Calculated properties

Q: What does vdW-DF-cx give for copper(I) hexafluoroantimonate [No. 148]?
A: The electronic density of states near the Fermi level (within about 0.4 eV) is 0.386 states/eV per atom and the highest spin magnetic moment among all atomic sites is 0.030 μ_B.

Q: What does HISS give for WPt2Cd [No. 123]?
A: The electronic density of states near the Fermi level (within about 0.4 eV) is 0.368 states/eV per atom.